PBE run on K6ZnS4 (potassium zinc sulfide) (P63mc, No. 186), +1.5% [11-20] uniaxial strain, lateral dimensions fixed finished: calculated band gap Eg = 1.9 eV